rutile vanadium dioxide (space group P42/mnm), Lu_{V} center, substitution level 1/8 by GGA-PBEsol → substitution energy -1.83 eV
tantalum disulfide, two-dimensional crystal by r²SCAN → lattice constant a 3.385 Å, height between the outermost atoms 3.024 Å